Computed values

monoclinic MnSbO$_{2}$I (P2$_{1}$/m, No. 11), keeping the CdSbO$_{2}$I lattice | PBEsol+DMFT | largest long-lived d-shell local moment in the paramagnetic state: 4.871 μ_B | maximum equal-time d-shell moment: 4.884 μ_B
trigonal TaVCSe$_{2}$ (P3m1, No. 156) | PBEsol+DMFT | largest long-lived d-shell local moment in the paramagnetic state: 0.104 μ_B | maximum equal-time d-shell moment: 1.784 μ_B | m*/m$_{band}$: 1.123